Compound & Space group & Theory & Remark & m_e* [m₀] \\
\hline
B3PN2 & Cmcm & r2SCAN & doubtful: the cells may differ in a second way, such as a distortion that only some of them made, so their differences needn't come from the stated change & 0.62 \\
Ca2SrI6 & P-62m & WC & - & 0.53 \\
LaMnNbO6 & P312 & MS0 & doubtful & 4.17 \\
HfSi3C4 & R3m & LAK & - & 0.78 \\